DFT results

When ordered Mg0.25Cd0.75O in P-43m, no. 215 is calculated with PBE+D3(BJ), the formation energy is -1.43 eV/atom.
When PdPtSi2 in Pmc21 is calculated with MACE-MPA-0 (machine-learned potential), the formation energy is -0.62 eV/atom.
When CaMnSi in P4/nmm, no. 129 is calculated with DFT-LDA (remark: doubtful: it includes the strain energy of another functional's geometry), the formation energy is -0.36 eV/atom.
When SnSi3CGe3 in Cm, no. 8 is calculated with vdW-DF (remark: doubtful: it includes the strain energy of another functional's geometry), the formation energy is 0.25 eV/atom.